formula & symmetry & theory & remark & formation energy from the elements [eV per atom] \\
\hline
TiMoCN & R3m & PET-OMAD-S (machine-learned potential) & - & -0.87 \\
TaFeNi2 & Amm2 & BEEF-vdW & - & -0.21 \\
Sn2S2TeSe & No. 26 & vdW-DF-C09 & doubtful: it includes the strain energy of another functional's geometry & -0.39 \\
Nb3SnC & No. 63 & PBEsol & - & -0.44 \\